Computed values

| compound | symmetry | case | functional | remark | result |
|---|---|---|---|---|---|
| MgSn2O3 | Pnma | - | r²SCAN | - | net magnetic moment μ 0.00 μB per atom |
| Ge2V2O7 | C2/c | - | r2SCAN+DMFT at 600 K with no U on the anions, paramagnetic, at long wavelengths | - | long-wavelength index of refraction from dynamical mean-field theory 2.04 |
| CuBeAlO3 | P3m1 | - | r²SCAN | - | bulk elastic modulus 199 GPa |
| BaAu2Ge2 | I4/mmm | - | r²SCAN | - | r2SCAN logarithmically averaged phonon energy ħω_log 6.3 meV; clean-limit London penetration depth (r2SCAN) 50 nm; clean-limit coherence length (r2SCAN) 304 nm; superconducting gap variation over the Fermi surface (r2SCAN) 43 %; electron–phonon coupling constant times mean square phonon energy in r2SCAN 79 meV² |
| CaCo3O(PO4)3 | P2_1/m | - | r2SCAN+U | - | formation energy per atom -2.15 eV/atom |
| LiH | Fm-3m | - | HSE | - | N_v*K* for holes (HSE06) 14.5; HSE06 hole effective mass along the lightest direction 0.46 m_0; largest eigenvalue of the HSE06 hole effective mass tensor 0.46 m_0; assured HSE06 complexity factor for holes 14.5; assured hole DOS mass m_dh calculated with the HSE06 hybrid functional 2.70 m_0 |
| MnPtGa | F-43m | - | r²SCAN | - | shear modulus μ 29 GPa; Young's modulus E 81 GPa |
| SiS | Cmc21 | - | HSE | - | calculated E_gap 0.78 eV |
| BeB2O4 | Pc | temperature: 300 | Boltzmann equation in the hybrid HSE06 | - | HSE06 lattice thermal conductivity κ_lat at 300 K, averaged over x, y and z 133.4 W m-1 K-1; LTC in the most thermally resistive direction at 300 K from the phonon Boltzmann equation at the HSE06 level 115.99 W m-1 K-1; κ_L,max/κ_L,min at 300 K (HSE06, BTE) 1.34; avg. phonon linewidth/frequency (300 K, BTE, HSE06) 0.21 %; relative coherence contribution to the lattice thermal conductivity at 300 K (BTE, HSE06) 0.15 % |
| KTi3Te6 | P-31m | - | r2SCAN+rVV10 | - | average volume per atom 33.4 Å³/atom |
| LaY3Rh3PtSbTe3 | R3m | (11-23) facet | r2SCAN+rVV10 | may be polar | surface energy per unit area 1.23 J m-2 |
| ordered In0.25Al0.75Sb | P-43m | - | full matrix elements in PBEsol, on HSE06's bands | - | electron mobility μ_e (full matrix elements) 690 cm²/Vs |